Computed values

rev-vdW-DF2//r2SCAN+rVV10 run on fluorinated (0001)-oriented alpha-phase Al2O3, fluorine areal density 15.3×10¹⁴ cm⁻², ligand transfer F* + Zn(CH3)2 → CH3* + ZnF(CH3), which hands CH3 to a top Al atom (originally bonded to 3 O and 3 F), simulation cell with a 1.37 nm² cross-section parallel to the surface (remark: not checked against measurements; a surface atom is also pulled from its site; the product has a lower form) finished: overall reaction energy, separated reactants to separated products = 2.74 eV, energy to desorb the gaseous product = 1.60 eV
LAK run on Ni3Sn [Pmmn], with the a axis shorter than b (remark: not checked against measurements) finished: resistivity–mean free path product for transport along a, constant-λ approximation = 8.91 ×10⁻¹⁶ Ω m², b-axis ρ₀λ figure of merit in the constant-mean-free-path approximation = 12.8 ×10⁻¹⁶ Ω m², product of bulk resistivity and electron mean free path for current along c, with constant mean free path = 9.76 ×10⁻¹⁶ Ω m², (ρ₀λ)_avg, average over transport directions, constant mean free path = 10.2 ×10⁻¹⁶ Ω m²
GGA-PBEsol run on rhombohedral Rh3Pb2Se2 [R-3m, rhombohedral], crystal structure from r2SCAN finished: ballistic conductance per unit area across the (0001) plane = 0.276 ×10¹⁵ S/m², ballistic conductance per unit area across the (10-10) plane = 0.331 ×10¹⁵ S/m², ballistic conductance per unit area across the (11-20) plane = 0.328 ×10¹⁵ S/m², ballistic conductance per unit area across the (10-11) plane = 0.330 ×10¹⁵ S/m²
HSE run on zincblende SiGe, complex formed by a Si vacancy and C replacing Si, an ordered alloy, charge -1, spin 1/2, about Cs symmetry, nucleus: Ge with 3 Si at 2.42 to 2.45 Å, 3.38 Å from the atom with the most spin (remark: the ground state is unsure; may be spin-contaminated) finished: net unpaired spin inside the atomic Voronoi polyhedron = 0.130 electrons, spin-up minus spin-down s occupation in the atom's PAW sphere = 0.039 electrons, integrated p spin density inside the atomic PAW sphere = 0.043 electrons, d-orbital spin population in the atom's PAW sphere = 0.002 electrons